{"formula": "PbO", "sg": "Pbcm, #57", "xc": "r2SCAN", "density-of-states mass of the electrons [mₑ]": 1.191, "electron mass in the lightest direction [mₑ]": 0.326, "electron mass in the heaviest direction [mₑ]": 0.584, "electrons' distance to the next band at their edge [eV]": 0.01, "density-of-states mass of the holes [mₑ]": 3.39, "hole mass in the lightest direction [mₑ]": 1.155}
{"formula": "InNa2O2F", "sg": "P-3m1, #164", "case": "temperature: 300", "xc": "Boltzmann equation in PET-MAD (on a structure that the potential relaxed and DFT didn't)", "mean lattice thermal conductivity at 300 K by the Boltzmann equation in a learned potential [W/(m K)]": 8.10, "lattice thermal conductivity in its best direction at 300 K by the Boltzmann equation in a learned potential [W/(m K)]": 10.60, "lattice thermal conductivity in its worst direction at 300 K by the Boltzmann equation in a learned potential [W/(m K)]": 3.10, "ratio of the best direction's lattice thermal conductivity to the worst's at 300 K by the Boltzmann equation in a learned potential": 3.37, "mean lattice thermal conductivity with one isotope of each element at 300 K by the Boltzmann equation in a learned potential [W/(m K)]": 8.10, "mean width of the phonons, as a share of their frequency, at 300 K by the Boltzmann equation in a learned potential [%]": 2.7}
{"formula": "TlPaO4", "sg": "R-3m", "xc": "r2SCAN", "remark": "without LO-TO splitting", "highest zone-center phonon [cm⁻¹]": 538}
{"formula": "CrCaO4", "sg": "I41/a, #88", "xc": "r2SCAN", "density [g/cm³]": 3.51, "energy above competing phases [meV/atom]": 27, "cohesive energy [eV/atom]": 5.32, "experimental value": "CrCaO4 (I41/amd): density 3.22 g/cm³ (293 K)"}
{"formula": "Na3As", "sg": "P63/mmc, #194", "xc": "r2SCAN with independent particles and r2SCAN's gap, where absorption reaches 1 per μm", "photon energy at which absorption reaches 1 per μm [eV]": 0.77}
{"formula": "Na3ScB2O6", "sg": "Pnnm, #58", "xc": "r2SCAN", "magnetic moment [μB per atom]": 0.00}
{"formula": "BeNaPO4", "sg": "P21/c, #14", "xc": "r2SCAN+rVV10", "density [g/cm³]": 2.71, "energy above competing phases [meV/atom]": 32, "cohesive energy [eV/atom]": 5.53, "experimental value": "BeNaPO4 (beryllonite, P21/c): density 2.8 g/cm³ (single crystal, given as specific gravity)"}
{"formula": "ZnCuPt", "sg": "Cmmm, #65", "xc": "PBEsol", "phonon-limited resistivity at 300 K along the best direction [μΩ cm]": 3.72, "ratio of the highest to the lowest resistivity by direction": 2.07, "phonon-limited resistivity at 77 K by Ziman's formula [μΩ cm]": 1.01, "rise of the phonon-limited resistivity with temperature at 300 K [% per K]": 0.35, "Drude lifetime of the electrons at 300 K [fs]": 21.3, "plasma energy in PBEsol [eV]": 6.55}
{"formula": "W2TaH8", "sg": "P4/mmm, #123", "case": "element: H", "xc": "PET-MAD, harmonic (on a structure that the potential relaxed and DFT didn't)", "lowest optical phonon at Γ (negative if imaginary) by a learned potential [cm⁻¹]": 109, "highest phonon at Γ without the LO shift by a learned potential [cm⁻¹]": 1526, "lowest phonon among the waves that double the cell (negative if imaginary) by a learned potential [cm⁻¹]": 66, "most imaginary phonon (negative, or 0 if there is none) by a learned potential [cm⁻¹]": 0, "top of the phonon spectrum by a learned potential [cm⁻¹]": 1551, "mean phonon frequency by a learned potential [cm⁻¹]": 945}
{"formula": "WSi2As2P2", "sg": "R3m, #160", "xc": "r2SCAN+rVV10", "density [g/cm³]": 5.40, "cohesive energy [eV/atom]": 4.68}
{"formula": "ZrBa3O5", "sg": "Pmm2, #25", "xc": "HSE06", "theoretical least direct gap [eV]": 4.29}
{"formula": "Al3MgY2", "sg": "R-3m, #166", "xc": "r2SCAN", "width of the hyperbolic range of photon energy [eV]": 0.00, "chroma C*": 5, "lightness L*": 81, "redness a*": -1, "yellowness b*": 5, "least plasma energy over polarisations [eV]": 3.48}
{"formula": "Zr3Lu7Sb7", "sg": "P4/nmm, #129", "xc": "r2SCAN+rVV10", "volume [Å³ per atom]": 25.9}
{"formula": "NbCo3O6", "sg": "R3, #146", "xc": "r2SCAN+rVV10", "magnetic moment [μB per atom]": 0.00}
{"formula": "TcTh2N3", "sg": "Immm, #71", "xc": "r2SCAN", "theoretical band gap [eV]": 0.00}
{"formula": "K2ZnTe2", "sg": "Ibam", "xc": "r2SCAN+rVV10", "density [g/cm³]": 3.81, "energy above competing phases [meV/atom]": -51, "cohesive energy [eV/atom]": 2.74}
{"formula": "emplectite (CuBiS2)", "xc": "r2SCAN+rVV10", "formation energy [eV per atom]": -0.37, "experimental value": "formation enthalpy -138.2 kJ/mol (298 K, EMF)"}
{"formula": "rock-salt MnO", "sg": "Fm-3m, #225", "xc": "HSE06", "theoretical band gap [eV]": 2.97, "experimental value": "band gap 3.6 eV (manganosite)"}
{"formula": "HfNaRbF6", "sg": "Pna21, #33", "xc": "r2SCAN", "formation energy [eV per atom]": -3.68}
{"formula": "CaCo2Si2", "sg": "I4/mmm", "xc": "r2SCAN", "highest vibration at Γ, without the longitudinal shift [cm⁻¹]": 403, "lowest optical vibration [cm⁻¹]": 217, "frequency of Ca in step with its own copies [cm⁻¹]": 202}
{"formula": "Pd4Ca3NaN4", "sg": "P4/mmm, #123", "xc": "r2SCAN+rVV10", "density [g/cm³]": 5.42, "energy above competing phases [meV/atom]": 144, "cohesive energy [eV/atom]": 4.18, "states at Fermi level [per eV per atom]": 0.42}
{"formula": "In2Cd3Te5Cl2", "sg": "Pmma, #51", "xc": "r2SCAN+rVV10", "electron effective mass [electron masses]": 0.18}
{"formula": "SrTaN2", "sg": "P63/mmc", "xc": "r2SCAN", "density [g/cm³]": 9.39, "cohesive energy [eV/atom]": 5.94, "states at Fermi level [per eV per atom]": 0.298}
{"formula": "Rh4Si3P", "sg": "R3", "xc": "r2SCAN", "density [g/cm³]": 8.45, "energy above competing phases [meV/atom]": 178, "cohesive energy [eV/atom]": 5.54, "states at Fermi level [per eV per atom]": 0.38}